Calculated properties

an added boron atom in amorphous Ru<sub>50</sub>Ta<sub>50</sub> (averaged over cells) was studied in DFT (r2SCAN) (remark: not checked against measurements; one hop may have a higher saddle; an unconverged hop may be higher; a learned potential made the glass), where its zero-point correction to the activation energy of diffusion equals -0.01 eV.